HfSTe, 2D sheet, -1.2% equibiaxial in-plane strain
functional: GGA-PBEsol
average nearest-neighbor distance ⟨dNN⟩: 2.628 angstrom
z_max − z_min of the atomic positions: 3.252 angstrom
minimum first-shell distance around S: 2.507 angstrom
maximum first-shell S–neighbour separation r_max: 2.507 angstrom